{"formula": "hcp Ru (11-23)[1-100] symmetric tilt grain boundary containing Cr", "case": "Ru substitutional site, 1.7 Å off the boundary plane, 1 solute/0.83 nm²", "xc": "r²SCAN", "remark": "this method missed its lab check", "segregation energy relative to a substitutional site in bulk Ru (negative = favorable segregation) [eV]": -0.24}